Computed values

crystal, symmetry, functional, states at Fermi level with spin-orbit coupling [per eV per atom]
Mo2RhIr5 intermetallic, Amm2, r²SCAN, 0.58
AcZnAl3 intermetallic, I4mm, r²SCAN, 0.25